At the r2SCAN+rVV10 level, the band of the Mo-O stretch of O bonded to Mo (mixed with the Si-O stretch of O bonded to Mo and Si; the lower in wavenumber of 2 such; one mode per cell) at the reacting site after the step O-MoOCl3* + H → O-MoOCl2* + HCl (earlier: MoOCl4 binds at O-H and loses Cl as HCl) on low-cristobalite SiO₂(101) (single-silanol coverage: 4.9 nm⁻²) (1.6 nm² supercell) (remark: the product may have lower forms) shows a mean bond length ⟨r⟩ of the stretching bonds of 1.658 Å, a Cartesian force constant of the bonded pair projected onto the bond axis of 53.3 eV/Å² and a band composition (share of the assigned motion) of 40 %.